Calculated properties

Calculations on Th$_{2}$S$_{5}$ [Pbcn] with r2SCAN meta-GGA yield a highest polar LO phonon frequency of 404 1/cm.